First-principles data

We ran LDA on Cu2Zn3Ga3 (space group R32, No. 155) (at the lattice parameters of Ag2Zn3Ga3) and found that its calculated band gap is 0.0 eV.